DFT results

NbRhSn intermetallic (F-43m, no. 216); r²SCAN; shear modulus: 71 GPa; Young's modulus: 186 GPa
AgMo3O10 (silver molybdenum oxide) (P2/c, no. 13); r2SCAN+U; largest atomic moment: 0.45 μB; magnetisation: 0.00 T; lead of parallel spins over the best other order: -16 meV per magnetic atom